{"compound": "OH- and H-passivated Si(100)-2×1 (one of each per dimer, OH lining one side of the row and H the other)", "system": "C atom (in CH2; bonded to 2 H, and to 2 Si of the surface) of reacted CH2 (inserted into a surface Si-Si bond), adsorption density 0.85 nm⁻²", "method": "r²SCAN ΔSCF on r²SCAN+rVV10 geometries", "remark": "not checked against measurements; the surface is metastable, as it has a lower form; other products may be lower", "core-level C 1s binding-energy shift (relative to C bonded to 4 H in gaseous CH4) [eV]": -2.77, "initial-state part of the C 1s shift (relative to C bonded to 4 H in gaseous CH4) [eV]": 0.56, "final-state (screening) part of the C 1s shift (relative to C bonded to 4 H in gaseous CH4) [eV]": -3.33}
{"compound": "bare monoclinic ZrO2(-111)", "system": "C atom (bonded to H and 2 C; one of 4 alike) of intact adsorbed benzotriazole, coverage 0.75 per nm²", "method": "r²SCAN ΔSCF on r²SCAN+rVV10 geometries", "remark": "not checked against measurements", "core-level C 1s binding-energy shift (relative to C bonded to H and 2 C in gaseous benzotriazole, a mean over 4 such atoms) [eV]": 0.21, "initial-state part of the C 1s shift (relative to C bonded to H and 2 C in gaseous benzotriazole, a mean over 4 such atoms) [eV]": 1.27, "final-state (screening) part of the C 1s shift (relative to C bonded to H and 2 C in gaseous benzotriazole, a mean over 4 such atoms) [eV]": -1.06}